Calculated properties

clean rutile TiO2(110) surface, Cl atom (bonded to Ti of the surface) of the adsorbed product of the step TiCl4 → TiCl3* + Cl*, adsorption density 0.87 nm⁻²
functional: HSE06 ΔSCF on r2SCAN+rVV10 geometries
remark: not checked against measurements; the product may have lower forms
ΔBE(Cl 2p3/2) vs. Cl bonded to Ti in TiCl4(g): -2.04 eV

zinc-blende GaAs (F-43m), C on As's site next to Ga on As's site, charge 0, spin 1/2, about Cs symmetry, nucleus: C with 4 Ga at 1.98 to 2.07 Å, part of the defect, 4.34 Å from the atom with the most spin
functional: HSE06
remark: probably depends on the cell's size
¹³C isotropic hyperfine parameter a_iso: -0.98 MHz
b(¹³C) (where A∥ = a + 2b): 0.17 MHz
Voronoi spin population of the atom: -0.002 electrons
atomic p spin population ρp (PAW sphere): -0.001 electrons

otherwise H-passivated (110) surface of Si, band of the bend of SiH bonded to three Si (the higher in wavenumber of 2 such; 2 modes per cell) at the reacting site after the step Ge2H6(g) → GeH3* + GeH3* (at two bonded surface atoms (bare Ge and bare Ge)), 1.3 nm² supercell
functional: PBEsol
remark: not checked against measurements; the product may have lower forms; rough, from few k-points
IR intensity per cell summed over both in-plane directions: 570 km/mol

bimolecular gas-phase exchange IrH3F3 + SiH4 → IrH4F2 + SiH3F
functional: PBE0-D3(BJ)//ωB97X-D3(BJ)
remark: not checked against measurements; a species has a lower, rearranged form; strong spin-orbit coupling is left out; a species is a high-lying quartet, not what would really form
ΔH of reaction at 298 K: -127.2 kJ/mol

CH3C(CH2)NH2* → CH3C(CH)NH2* + H* on Al/Cu-terminated θ-CuAl2(101)
functional: harmonic transition-state theory on RPBE//rev-vdW-DF2
200 °C forward rate constant, log10(k/s⁻¹): 2.3
300 °C forward rate constant, log10(k/s⁻¹): 4.3
400 °C forward rate constant, log10(k/s⁻¹): 5.6
log10 kb (s⁻¹ per site, unit coverages) at 300 °C: 5.6
log10 of the reaction probability per incident gas molecule at 300 °C: -11.0

AlAs (F-43m), Mn_Al at the As core of the 30° Shockley partial dislocation, Burgers vector 1/6⟨112⟩, line along ⟨110⟩, glide plane (111), core structure: glide set, with its core atoms paired along the line, one defect per 16.1 Å of line
functional: r2SCAN
nearest-neighbour distance of Mn in the bulk, charge state -1: 2.51 Å
Löwdin partial charge of Mn in the bulk for the -1 charge state: 1.09 e
Hirshfeld μ(Mn), bulk site, charge state -1: 4.40 μB

adsorbed CH4 on Al3Sc(111) (mixed Al/Sc termination, CH3 precoverage 8.6 nm⁻²), 1.16 nm² surface supercell
functional: optB88-vdW//rev-vdW-DF2
remark: the same calculation in rev-vdW-DF2 missed its lab check on clean surfaces
surface binding energy of the adsorbate, Eb (negative if bound): -0.22 eV
ΔE_ads relative to the clean surface (positive = weaker adsorption): -0.01 eV

reaction [Zr(C2H3O2)(OH)(H2O)5]²⁺ + H2O = [Zr(C2H3O2)(OH)2(H2O)5]⁺ + H⁺ in water, ligand, in any protonation state: acetate
functional: r2SCAN-D4/SMD//B3LYP-D4 with 12 explicit outer waters
remark: the same calculation in ωB97M-V/SMD missed its lab check; the method's mean absolute error on like measurements is 2.6 log units
negative base-10 logarithm of the acid dissociation constant at 25 °C: 1.9

HfZrO4 (P-1), zinc at the hafnium position (Zn_{Hf}), ordered alloy
functional: r2SCAN
remark: this charge state isn't settled
QTAIM charge of the Zn atom with the defect in the +2 charge state: 1.42 e
QTAIM charge of the Zn atom with the defect in the +1 charge state: 1.39 e

cubic Y2O3 (Ia-3), germanium–calcium complex (Ge_{Y}–Ca_{Y}), charge +2, spin 1, on the Y site with 6 O at a mean 2.28 Å and the Y site with 6 O at a mean 2.28 Å, about C1 symmetry, nucleus: O with 3 Y at 2.25 to 2.35 Å, 4.65 Å from the atom with the most spin
functional: HSE06
¹⁷O isotropic hyperfine coupling constant: -21.1 MHz
A_dip(¹⁷O) (A∥ = A_iso + 2A_dip): -61.4 MHz
¹⁷O NQCC: -14.9 MHz
EFG asymmetry parameter η: 0.07
Voronoi spin population of the atom: 0.834 electrons
atomic s spin population ρs (PAW sphere): 0.011 electrons

decomposition of surface-bound N2O to surface-bound NO and N on Mo(110) with 4.5 coadsorbed N(CH3)2 per nm², 1.12 nm² surface supercell
functional: harmonic transition-state theory on RPBE//rev-vdW-DF2
remark: the layer rearranges into a higher form than its reference, and a lower one may exist; any barrier to entering the layer is left out; no saddle, as the path falls straight to the products
log10 γ (reaction probability per gas-phase collision with the surface, no blocking by the layer, 300 °C): 0.0

clean Cu2O(111), surface O atom (bonded to 3 Cu, and to Si of the adsorbate; level with the adsorbate-free surface's top heavy atom) beside reacted SiH2Cl2 (split into ClH2Si (on Cu and O) and Cl (on Cu)), adsorption density 0.81 nm⁻²
functional: PBEsol ΔSCF on r2SCAN+rVV10 geometries
remark: its lab check passed, but had no case like this; another termination may be more stable; the surface is metastable, as it has a lower form; includes a rearrangement of the slab; other products may be lower
O 1s binding energy (referenced to the vacuum level of the adsorbate-free surface, calibrated to one measured line): 537.34 eV
O 1s BE shift from the substrate signal: 1.33 eV